DFT results

We ran DFT-r2SCAN on trigonal Be7Zn7Se10S4 (No. 143) and found that its density is 4.51 g/cm³, its energy above competing phases is 50 meV/atom and its cohesive energy is 3.57 eV/atom.